Relaxed structures from a DFT study of a free-standing (010) film of 10 cation layers cut from θ (C2/m) Al2O3; indexed on a 11.8 × 2.9 × 5.6 Å cell, with 6 H2O taken up on each face per 64 Å² cell

They can include metastable forms, forms that only their symmetry keeps from distorting, and reference structures, such as a clean host or a free molecule. Many lattices were held, and may come from another functional. Learned potentials proposed many of the starting structures, and made any amorphous part.

A film (40 Al, 24 H and 72 O atoms), relaxed in r2SCAN+rVV10:
136
Lattice="5.6099 0 0 2.7547 11.4199 0 0 0 31.4" pbc="T T F"
H 2.56 1.899 6.988
H 5.81 9.511 6.992
H 4.875 5.505 7.102
H 1.952 5.908 7.097
H 5.816 3.013 7.272
H 2.56 8.391 7.284
O 5.697 5.104 7.421
O 2.775 6.307 7.421
O 5.803 2.091 7.607
O 2.567 9.318 7.612
H 4.852 1.861 7.692
H 3.515 9.557 7.691
O 2.892 1.859 7.889
O 5.478 9.553 7.892
H 3.666 0.453 8.448
H 4.703 10.962 8.45
H 3.686 3.378 8.543
H 4.684 8.05 8.539
O 1.419 0.012 9.134
Al 5.666 4.68 9.118
Al 2.703 6.733 9.112
O 6.949 11.404 9.134
Al 1.465 1.891 9.188
Al 6.905 9.525 9.191
O 1.488 3.715 9.326
O 4.105 3.849 9.289
O 4.27 7.554 9.274
O 6.885 7.705 9.342
Al 4.254 1.013 10.602
O 5.818 1.768 10.59
O 2.738 1.956 10.633
Al 2.805 3.921 10.646
O 5.624 5.649 10.588
O 2.745 5.766 10.586
Al 5.562 7.496 10.645
O 5.626 9.461 10.633
O 2.55 9.651 10.594
Al 4.113 10.407 10.604
Al 2.787 6.748 12.048
O 4.154 0.061 12.072
Al 1.343 1.791 12.08
O 1.492 3.719 12.091
O 4.019 3.871 12.075
Al 5.577 4.669 12.051
O 4.345 7.545 12.072
O 6.873 7.699 12.094
Al 7.022 9.628 12.081
O 4.211 11.359 12.074
Al 4.205 1.037 13.526
O 5.762 1.839 13.52
O 2.681 1.975 13.528
Al 2.85 3.906 13.528
O 5.639 5.65 13.509
O 2.725 5.768 13.508
Al 5.514 7.512 13.528
O 5.683 9.444 13.528
O 2.602 9.581 13.522
Al 4.158 10.382 13.527
O 4.154 0.056 14.979
Al 1.328 1.804 14.975
O 1.5 3.731 14.975
O 4.031 3.867 14.974
Al 5.586 4.675 14.966
Al 2.777 6.744 14.964
O 4.332 7.551 14.973
O 6.863 7.688 14.976
Al 7.035 9.615 14.976
O 4.209 11.363 14.98
Al 4.204 1.035 16.434
O 5.759 1.842 16.426
O 2.68 1.978 16.424
Al 2.852 3.905 16.425
O 5.636 5.653 16.422
O 2.726 5.766 16.42
Al 5.51 7.514 16.424
O 5.682 9.441 16.424
O 2.603 9.577 16.427
Al 4.158 10.385 16.436
O 4.151 0.059 17.89
Al 1.33 1.803 17.872
O 1.499 3.734 17.872
O 4.028 3.87 17.88
Al 5.584 4.672 17.874
Al 2.776 6.747 17.873
O 4.333 7.549 17.878
O 6.862 7.685 17.872
Al 7.031 9.617 17.872
O 4.21 11.361 17.892
Al 4.213 1.04 19.349
O 5.77 1.838 19.325
O 2.688 1.99 19.309
Al 2.836 3.918 19.319
O 5.635 5.648 19.329
O 2.723 5.77 19.326
Al 5.523 7.501 19.319
O 5.672 9.43 19.306
O 2.589 9.584 19.328
Al 4.147 10.38 19.352
O 4.165 0.06 20.811
Al 1.375 1.788 20.754
O 1.441 3.753 20.767
O 3.971 3.941 20.81
Al 5.535 4.696 20.798
Al 2.821 6.722 20.796
O 4.384 7.478 20.806
O 6.918 7.668 20.767
Al 6.982 9.633 20.755
O 4.189 11.363 20.814
O 5.683 1.86 22.11
O 2.691 1.994 22.074
O 5.659 9.424 22.058
O 2.664 9.575 22.126
Al 2.714 3.818 22.212
Al 5.639 7.604 22.209
Al 4.122 1.029 22.282
O 2.76 5.697 22.266
O 5.595 5.725 22.266
Al 4.231 10.396 22.288
H 6.103 2.331 22.857
H 2.25 9.079 22.861
H 6.123 5.256 22.952
H 2.231 6.167 22.95
O 1.287 3.85 23.511
O 7.066 7.576 23.508
H 4.937 3.848 23.707
H 3.419 7.573 23.708
O 3.987 3.618 23.792
O 4.367 7.811 23.788
O 4.092 0.605 23.979
O 4.159 10.822 23.979
H 3.973 2.696 24.128
H 4.373 8.738 24.116
H 4.913 0.204 24.298
H 4.982 11.221 24.303
H 1.619 3.809 24.412
H 6.734 7.618 24.409

A film (40 Al, 24 H and 72 O atoms), relaxed in r2SCAN+rVV10:
136
Lattice="5.6099 0 0 2.7547 11.4199 0 0 0 33.4" pbc="T T F"
H 2.284 7.836 7.009
O 7.49 7.878 7.879
H 2.243 7.093 8.403
H 2.421 8.987 8.9
H 6.244 5.64 9.008
H 5.79 9.347 8.998
H 5.797 2.463 9.214
H 3.704 5.8 9.23
O 5.46 5.295 9.445
O 2.787 6.05 9.474
O 5.997 1.69 9.746
O 2.628 9.58 9.681
H 3.6 9.688 9.749
O 5.503 9.55 9.894
H 4.781 0.476 10.395
H 3.615 3.767 10.392
H 4.698 8.152 10.539
H 4.83 11.095 10.506
Al 5.682 4.676 11.05
O 4.216 0.063 11.091
Al 2.746 6.765 11.08
Al 6.958 9.563 11.145
O 1.54 0.049 11.237
O 4.121 3.789 11.214
Al 1.223 1.882 11.3
O 1.498 3.681 11.254
O 4.289 7.611 11.256
O 6.925 7.719 11.273
O 5.646 5.638 12.532
O 2.764 5.758 12.535
Al 4.165 1.028 12.584
O 2.664 1.978 12.617
Al 2.802 3.908 12.605
Al 5.6 7.496 12.591
O 5.684 9.471 12.614
O 2.585 9.64 12.585
Al 4.152 10.374 12.625
O 5.712 1.819 12.694
O 4.125 0.059 14.049
O 4.015 3.879 14.032
Al 5.574 4.68 14.012
Al 2.809 6.74 14.005
O 4.37 7.536 14.026
Al 1.319 1.798 14.111
O 1.487 3.731 14.071
O 6.893 7.689 14.057
Al 7.041 9.625 14.051
O 4.2 11.363 14.076
Al 4.199 1.03 15.507
O 5.75 1.842 15.537
O 2.677 1.98 15.511
Al 2.851 3.913 15.499
O 5.641 5.65 15.478
O 2.734 5.772 15.474
Al 5.523 7.51 15.493
O 5.686 9.437 15.503
O 2.605 9.58 15.505
Al 4.163 10.379 15.524
O 4.031 3.872 16.946
Al 5.588 4.676 16.937
Al 2.782 6.745 16.934
O 4.338 7.551 16.942
O 4.151 0.051 16.962
Al 1.327 1.807 16.975
O 1.502 3.734 16.957
O 6.867 7.686 16.95
Al 7.036 9.611 16.955
O 4.211 11.364 16.972
Al 4.205 1.031 18.417
O 5.759 1.843 18.418
O 2.683 1.98 18.406
Al 2.856 3.909 18.4
O 5.638 5.653 18.396
O 2.73 5.769 18.393
Al 5.511 7.512 18.397
O 5.683 9.438 18.403
O 2.604 9.575 18.409
Al 4.16 10.382 18.424
Al 2.779 6.747 19.848
O 4.152 0.057 19.874
Al 1.332 1.804 19.859
O 1.502 3.735 19.852
O 4.03 3.873 19.856
Al 5.587 4.673 19.85
O 4.336 7.548 19.854
O 6.864 7.684 19.851
Al 7.033 9.614 19.854
O 4.212 11.361 19.878
Al 4.216 1.039 21.332
O 5.772 1.838 21.31
O 2.691 1.99 21.29
Al 2.84 3.92 21.298
O 5.639 5.648 21.306
O 2.726 5.772 21.304
Al 5.526 7.5 21.296
O 5.674 9.429 21.287
O 2.592 9.583 21.31
Al 4.15 10.38 21.337
Al 1.379 1.789 22.737
O 1.445 3.754 22.748
O 6.922 7.667 22.747
Al 6.986 9.632 22.737
O 4.169 0.059 22.795
O 3.975 3.942 22.788
Al 5.539 4.696 22.776
Al 2.825 6.723 22.774
O 4.388 7.477 22.785
O 4.193 11.363 22.798
O 5.662 9.423 24.04
O 5.688 1.861 24.094
O 2.696 1.996 24.054
O 2.668 9.574 24.108
Al 2.719 3.82 24.191
O 2.765 5.698 24.245
O 5.599 5.725 24.245
Al 5.643 7.603 24.188
Al 4.127 1.029 24.265
Al 4.235 10.395 24.272
H 6.108 2.333 24.84
H 2.254 9.077 24.843
H 6.129 5.255 24.93
H 2.234 6.169 24.929
O 1.292 3.852 25.491
O 7.07 7.575 25.488
H 4.942 3.851 25.687
H 3.423 7.57 25.69
O 3.992 3.622 25.772
O 4.371 7.808 25.77
O 4.096 0.606 25.961
O 4.163 10.823 25.962
H 3.978 2.7 26.109
H 4.378 8.735 26.099
H 4.917 0.205 26.281
H 4.986 11.222 26.286
H 1.625 3.814 26.391
H 6.737 7.616 26.388

A film (40 Al, 24 H and 72 O atoms), relaxed in r2SCAN+rVV10:
136
Lattice="5.6099 0 0 2.7547 11.4199 0 0 0 31.4" pbc="T T F"
H 2.564 1.911 6.993
H 5.815 9.527 6.996
H 4.881 5.522 7.106
H 1.955 5.927 7.099
H 5.819 3.024 7.278
H 2.565 8.406 7.288
O 5.702 5.121 7.425
O 2.778 6.326 7.422
O 5.805 2.103 7.615
O 2.571 9.332 7.617
H 4.854 1.874 7.7
H 3.519 9.571 7.696
O 2.895 1.873 7.893
O 5.482 9.567 7.896
H 3.669 0.467 8.454
H 3.69 3.393 8.546
H 4.688 8.065 8.542
H 4.708 10.975 8.455
O 1.423 0.026 9.139
Al 5.671 4.695 9.122
Al 2.708 6.748 9.114
O 6.953 11.418 9.139
Al 1.468 1.904 9.193
Al 6.91 9.539 9.196
O 1.492 3.729 9.33
O 4.109 3.864 9.292
O 4.274 7.569 9.277
O 6.89 7.719 9.346
Al 4.258 1.027 10.607
O 5.822 1.782 10.595
O 2.742 1.97 10.637
Al 2.809 3.934 10.649
O 5.628 5.664 10.592
O 2.749 5.78 10.588
Al 5.566 7.511 10.649
O 5.631 9.476 10.638
O 2.555 9.665 10.599
Al 4.117 10.421 10.61
Al 2.791 6.764 12.048
O 4.158 0.076 12.077
Al 1.347 1.805 12.086
O 1.496 3.734 12.095
O 4.024 3.885 12.077
Al 5.581 4.684 12.054
O 4.349 7.561 12.075
O 6.876 7.714 12.098
Al 7.026 9.643 12.086
O 4.215 11.373 12.079
Al 4.209 1.053 13.532
O 5.765 1.854 13.526
O 2.684 1.99 13.532
Al 2.854 3.92 13.53
O 5.642 5.666 13.511
O 2.728 5.782 13.507
Al 5.517 7.529 13.53
O 5.686 9.46 13.532
O 2.605 9.597 13.527
Al 4.162 10.398 13.533
O 4.157 0.073 14.986
Al 1.33 1.819 14.983
O 1.503 3.745 14.978
O 4.035 3.88 14.975
Al 5.589 4.69 14.967
Al 2.78 6.76 14.961
O 4.335 7.568 14.974
O 6.866 7.704 14.979
Al 7.038 9.633 14.981
O 4.211 11.379 14.986
Al 4.206 1.051 16.444
O 5.762 1.858 16.435
O 2.682 1.993 16.43
Al 2.855 3.918 16.423
O 5.639 5.668 16.422
O 2.729 5.779 16.415
Al 5.514 7.531 16.425
O 5.684 9.459 16.427
O 2.605 9.596 16.432
Al 4.161 10.404 16.444
O 4.155 0.079 17.902
Al 1.331 1.818 17.884
O 1.501 3.747 17.875
O 4.031 3.881 17.877
Al 5.586 4.684 17.873
Al 2.779 6.763 17.863
O 4.336 7.562 17.878
O 6.865 7.702 17.87
Al 7.032 9.636 17.876
O 4.211 11.379 17.902
O 5.774 1.853 19.344
O 2.688 2.006 19.322
Al 2.836 3.932 19.314
O 5.641 5.658 19.328
O 2.722 5.784 19.312
Al 5.529 7.514 19.317
O 5.672 9.447 19.304
O 2.594 9.596 19.331
Al 4.215 1.058 19.366
Al 4.15 10.401 19.363
O 4.173 0.076 20.823
Al 1.377 1.801 20.781
O 1.435 3.761 20.774
O 3.963 3.966 20.8
Al 5.53 4.704 20.793
Al 2.819 6.749 20.77
O 4.394 7.47 20.805
O 6.909 7.672 20.754
Al 6.983 9.65 20.753
O 4.193 11.379 20.835
O 5.662 9.423 22.038
O 2.718 2.015 22.104
O 2.678 9.553 22.103
O 5.682 1.88 22.161
Al 2.702 3.833 22.204
O 2.729 5.737 22.234
Al 5.639 7.615 22.207
Al 4.128 1.014 22.325
O 5.588 5.706 22.306
Al 4.237 10.385 22.295
H 6.127 2.363 22.889
H 6.2 5.22 22.932
H 2.214 6.224 22.923
H 2.243 9.111 22.858
H 4.459 4.866 23.385
O 1.316 3.871 23.501
O 7.056 7.581 23.506
O 3.997 4.049 23.689
H 3.409 7.609 23.692
O 4.362 7.824 23.779
O 4.089 0.337 23.917
H 4.717 3.427 23.864
O 4.17 10.716 24.007
H 4.379 8.76 24.103
H 7.676 11.382 24.233
H 5.01 11.091 24.325
H 1.685 3.82 24.386
H 6.726 7.607 24.407
